DFT results

Calculations on RhPdAg4 in Pmmm with PBEsol yield a density of states within about 0.2 eV of the Fermi level of 0.555 states/eV per atom, a spin polarisation near the Fermi level of -25.98 % and a largest spin moment on one atom of 0.533 μB. Calculations on W$_2$IrCuAl$_2$ in F222 with r²SCAN+SOC yield a density of states within about 0.2 eV of the Fermi level of 0.365 states/eV per atom. With r²SCAN+rVV10, we obtain for Ag$_5$Al in P4/mmm a density of states within about 0.2 eV of the Fermi level of 0.273 states/eV per atom. With r²SCAN+SOC, we obtain for BaIn2Ga2 in I4/mmm a density of states within about 0.2 eV of the Fermi level of 0.214 states/eV per atom. Calculations on LaPtZn in P6$_3$/mmc with PBEsol (remark: doubtful) yield a density of states within about 0.2 eV of the Fermi level of 0.662 states/eV per atom. With mBEEF, we obtain for HfSnSe$_2$Te$_2$ in C2/m ((100) biaxial strain, ε$_∥$ = +2%, ε$_⊥$ = 0) a density of states within about 0.2 eV of the Fermi level of 0.439 states/eV per atom. Calculations on CaCo$_3$B$_2$ in P6/mmm with SCAN yield a density of states within about 0.2 eV of the Fermi level of 0.264 states/eV per atom. With r2SCAN, we obtain for RbKSe$_6$ in C2/m a density of states within about 0.2 eV of the Fermi level of 0.919 states/eV per atom. With LDA, we obtain for NiGa$_2$O$_4$ in P$\bar{3}$m1 a density of states within about 0.2 eV of the Fermi level of 0.233 states/eV per atom, a spin polarisation near the Fermi level of 49.53 % and a largest spin moment on one atom of 1.478 μB. Calculations on AgPtPd$_2$ in P4/mmm (using the MgPtPd$_2$ cell parameters) with HSE06 (remark: doubtful) yield a density of states within about 0.2 eV of the Fermi level of 0.675 states/eV per atom and a mean Fermi velocity of 4.152 10⁵ m/s. Calculations on Hf$_2$Ti$_2$N$_3$ in I4/mmm with PBEsol yield a density of states within about 0.2 eV of the Fermi level of 0.563 states/eV per atom, a shear modulus (Hill average) of 125.5 GPa, a Young's modulus (Hill average) of 319.1 GPa, an elastic constant C11 of 437.8 GPa, an elastic constant C12 of 170.3 GPa and an elastic constant C13 of 133.0 GPa. With HSE06, we obtain for Ta$_2$Ru in P$\bar{3}$m1 a density of states within about 0.2 eV of the Fermi level of 0.253 states/eV per atom. With r2SCAN, we obtain for Pd2Cu3In in P-62m a density of states within about 0.2 eV of the Fermi level of 0.350 states/eV per atom, a Drude plasma energy (mean over directions) of 7.248 eV, a Drude plasma energy (in the basal plane) of 7.142 eV, a Drude plasma energy (along c) of 7.456 eV, a resistivity times mean free path, ρλ (mean over directions) of 8.704 10⁻¹⁶ Ω m² and a resistivity times mean free path, ρλ (in the basal plane) of 9.027 10⁻¹⁶ Ω m². Calculations on NbPt$_2$S$_2$Se$_4$ in P3m1 with rVV10 yield a density of states within about 0.2 eV of the Fermi level of 0.398 states/eV per atom, a shear modulus (Hill average) of 25.92 GPa, a Young's modulus (Hill average) of 65.54 GPa, an elastic constant C11 of 138.4 GPa, an elastic constant C12 of 44.05 GPa and an elastic constant C13 of 26.71 GPa. Calculations on TaPt2 in Cmcm (-0.75% uniaxial strain along [100]) with HSE06 yield a density of states within about 0.2 eV of the Fermi level of 0.302 states/eV per atom, an energy relative to the unstrained cell of 4.326 meV/atom and a uniaxial stress, positive in tension of -3.166 GPa. With r2SCAN, we obtain for BaAg$_2$VS$_4$ in I222 a density of states within about 0.2 eV of the Fermi level of 0.267 states/eV per atom, a spin polarisation near the Fermi level of 94.51 % and a largest spin moment on one atom of 1.026 μB. Calculations on TiPtPd in P4/nmm with SG4 yield a density of states within about 0.2 eV of the Fermi level of 0.618 states/eV per atom. With HSE06, we obtain for CuO in F-43m (+1.2% uniaxial strain along [110]) a density of states within about 0.2 eV of the Fermi level of 0.824 states/eV per atom, a mean Fermi velocity of 3.950 10⁵ m/s, an energy relative to the unstrained cell of 0.212 meV/atom and a uniaxial stress, positive in tension of 0.229 GPa. Calculations on RuSn$_2$ in I4/mcm with r²SCAN+rVV10 yield a density of states within about 0.2 eV of the Fermi level of 0.566 states/eV per atom. With LDA, we obtain for TiRuAl$_2$ in P4/mmm a density of states within about 0.2 eV of the Fermi level of 0.912 states/eV per atom and a mean Fermi velocity of 3.177 10⁵ m/s. Calculations on Ta$_2$MoAsP$_2$ in Amm2 with mBEEF yield a density of states within about 0.2 eV of the Fermi level of 0.447 states/eV per atom. Calculations on BaPtAu$_4$ in Cmmm (at p = 2 GPa) with PBEsol yield a density of states within about 0.2 eV of the Fermi level of 0.281 states/eV per atom. Calculations on Hf$_2$RuPd in Fm$\bar{3}$m with optB88-vdW yield a density of states within about 0.2 eV of the Fermi level of 0.754 states/eV per atom, a mean Fermi velocity of 4.361 10⁵ m/s, a shear modulus (Hill average) of 39.25 GPa, a Young's modulus (Hill average) of 109.8 GPa, an elastic constant C11 of 207.5 GPa and an elastic constant C12 of 168.1 GPa. With MS2, we obtain for Be$_4$IrTl in F$\bar{4}$3m a density of states within about 0.2 eV of the Fermi level of 0.186 states/eV per atom.